* heavily O-doped InN (P6₃mc) at a doping level of 4.5×10²⁰ cm⁻³ (1.39% of N replaced), periodically doped with neutral impurities, r2SCAN cell parameters from before doping, excluding SOC: DFT-r2SCAN (remark: not checked against measurements) height of the Fermi level above the conduction band bottom for rigid-band doping of the pure crystal to the same free-electron density 1.253 eV, g(EF) of the undoped host in the rigid-band model at equal electron concentration 1.1e+21 per eV per cm³
* In2O3 (Ia-3) with F on 1.04% of the O sites (4.8×10²⁰ cm⁻³), periodic array of neutral dopants, at the undoped r2SCAN lattice, no spin-orbit coupling: TASK on r²SCAN geometries (remark: not checked against measurements) height of the Fermi level above the conduction band bottom in the undoped crystal with the same free-electron density and a uniform neutralising background 0.761 eV
* InN (P63mc) at a doping level of 2.0×10²¹ cm⁻³ (6.25% substitution of In by Ge), periodically doped with neutral impurities, r2SCAN cell parameters from before doping, excluding SOC: HSE06 on r²SCAN geometries (remark: not checked against measurements) Fermi level position above the CBM 2.166 eV
* F-43m CdTe containing 2.3×10²⁰ cm⁻³ of Al_Cd defects (1.56% of Cd sites), periodically arranged neutral impurities, cell dimensions from r2SCAN+rVV10 for the undoped crystal, no spin-orbit interaction: LAK on r²SCAN geometries (remark: not checked against measurements) height of the Fermi level above the conduction band bottom in the undoped crystal with the same free-electron density and a uniform neutralising background 0.747 eV
* GaSb (F-43m) with 6.25% of the Sb atoms replaced by Te (1.1×10²¹ cm⁻³), periodically arranged neutral impurities, cell dimensions from r2SCAN+rVV10 for the undoped crystal, no spin-orbit interaction: LAK on r²SCAN geometries (remark: not checked against measurements) height of the Fermi level above the conduction band bottom for rigid-band doping of the pure crystal to the same free-electron density 0.571 eV, g(EF) of the undoped host in the rigid-band model at equal electron concentration 6.7e+21 per eV per cm³
* ZnSe (F-43m) with 6.25% of the Se atoms replaced by I (1.4×10²¹ cm⁻³), periodically doped with neutral impurities, r2SCAN cell parameters from before doping, excluding SOC: HSE06 on r²SCAN geometries (remark: not checked against measurements; the sampled k-points may miss some valleys) Fermi level position above the CBM 1.438 eV
* Zn2SnO4 (P4122) with 3.12% of the O sites occupied by H (1.5×10²¹ cm⁻³), neutral dopants in a periodic supercell, site with 3 Zn and 1 Sn neighbours, lattice fixed at the undoped host's r2SCAN values, site symmetry 1, without spin-orbit coupling: TASK on r²SCAN geometries (remark: not checked against measurements; the Fermi level is uncertain) Fermi level position above the CBM 0.979 eV
* cubic BN (F-43m) with Se on 1.56% of the N sites (1.3×10²¹ cm⁻³), periodic array of neutral dopants, at the undoped r2SCAN lattice, no spin-orbit coupling: DFT-r2SCAN (remark: not checked against measurements) height of the Fermi level above the conduction band bottom for rigid-band doping of the pure crystal to the same free-electron density 0.480 eV, g(EF) of the undoped host in the rigid-band model at equal electron concentration 4.4e+21 per eV per cm³
* F-43m BAs containing 5.7×10²⁰ cm⁻³ of Sn_B defects (1.56% of B sites), periodically doped with neutral impurities, r2SCAN cell parameters from before doping, excluding SOC: TASK on r²SCAN geometries (remark: not checked against measurements) Fermi level position above the CBM 0.165 eV
* In-substituted 3C-SiC (F-43m) at a doping level of 1.8×10²¹ atoms/cm³ (3.7% of C lattice positions), periodically doped with neutral impurities, r2SCAN cell parameters from before doping, excluding SOC: HSE06 on r²SCAN geometries (remark: not checked against measurements; dopant states pin the Fermi level, so the carrier count is an estimate) Fermi level position above the CBM 0.095 eV
* Te-doped Si3Ge (P-4m2, 3.12% of Ge sites substituted, 3.8×10²⁰ cm⁻³), non-SOC calculation, ordered alloy host at its undoped r2SCAN lattice constants, periodic neutral impurity array: DFT-r2SCAN (remark: not checked against measurements) height of the Fermi level above the conduction band bottom for rigid-band doping of the pure crystal to the same free-electron density 0.403 eV, g(EF) of the undoped host in the rigid-band model at equal electron concentration 4.2e+21 per eV per cm³
* Se-substituted 3C-SiC (F-43m) at a doping level of 3.0×10²¹ atoms/cm³ (6.25% of C lattice positions), periodically doped with neutral impurities, r2SCAN cell parameters from before doping, excluding SOC: TASK on r²SCAN geometries (remark: not checked against measurements; the Fermi level is uncertain) Fermi level position above the CBM 1.196 eV
* CdTe (F-43m) with Al on 6.25% of the Cd sites (9.0×10²⁰ cm⁻³), periodic array of neutral dopants, at the undoped r2SCAN+rVV10 lattice, no spin-orbit coupling: HSE06 on r²SCAN geometries (remark: not checked against measurements; the sampled k-points may miss some valleys) Fermi level position above the CBM 1.180 eV
* Se-doped GaAlAs2 (P-4m2, 1.4×10²¹ cm⁻³, 6.25% of As sites substituted), non-SOC calculation, ordered alloy host at its undoped r2SCAN lattice constants, periodic neutral impurity array: LAK on r²SCAN geometries (remark: not checked against measurements; the sampled k-points may miss some valleys) Fermi level position above the CBM 0.482 eV
* heavily S-doped InN (P6₃mc) at a doping level of 4.5×10²⁰ cm⁻³ (1.39% of N replaced), periodically doped with neutral impurities, r2SCAN cell parameters from before doping, excluding SOC: LAK on r²SCAN geometries (remark: not checked against measurements) height of the Fermi level above the conduction band bottom in the undoped crystal with the same free-electron density and a uniform neutralising background 1.181 eV
* cubic SrTiO3 (Pm-3m) doped with Ta on 3.7% of the Ti sites (6.2×10²⁰ cm⁻³), periodically doped with neutral impurities, r2SCAN cell parameters from before doping, excluding SOC: TASK on r²SCAN geometries (remark: not checked against measurements; forms that distort the whole host were lower) height of the Fermi level above the conduction band bottom in the undoped crystal with the same free-electron density and a uniform neutralising background 0.103 eV